Simulation summary

## Zr2V3Mo2 intermetallic [R-3m, no. 166]
MACE-MPA-0 (machine-learned potential) results
remark: doubtful: it relaxed to a cell whose proportions differ from the given one's by over 8%
energy of formation: 0.10 eV/atom

## La2OsRu2Ni intermetallic [C2/m, no. 12]
r²SCAN results
energy of formation: -0.22 eV/atom

## VNi intermetallic [P4/nmm, no. 129]
HSE06 results
remark: doubtful: it includes the strain energy of another functional's geometry
energy of formation: -0.13 eV/atom

## cubic BaTiO3 [Pm-3m]
HSE06 results
energy of formation: -3.27 eV/atom
measured: BaTiO3 (P4mm): formation enthalpy -1659.8 kJ/mol (298 K)

## TlKS [Pnma]
HSE06 results
remark: doubtful: it includes the strain energy of another functional's geometry
energy of formation: -0.75 eV/atom

## ScHfTi2N4 (scandium hafnium titanium nitride) [P2/m, no. 10]
optPBE-vdW results
remark: doubtful: it includes the strain energy of another functional's geometry
energy of formation: -1.93 eV/atom

## MgPb5Se6 (magnesium lead selenide) [R32, no. 155]
LDA results
energy of formation: -0.49 eV/atom

## RbLuTe2 (rubidium lutetium telluride) [P63/mmc, no. 194]
GGA-PBEsol results
energy of formation: -1.31 eV/atom

## LaCo2Ga2 intermetallic [P4/nmm, no. 129]
r²SCAN results
energy of formation: -0.28 eV/atom

## Al5NAs2Sb2 [R3m, no. 160]
LDA results
remark: doubtful: it includes the strain energy of another functional's geometry
energy of formation: -0.26 eV/atom

## HfTiGa4Al6 [I-42m]
HSE06 results
energy of formation: -0.23 eV/atom

## Ga2AlP3 [F222]
HSE06 results
remark: doubtful: it includes the strain energy of another functional's geometry
energy of formation: 0.02 eV/atom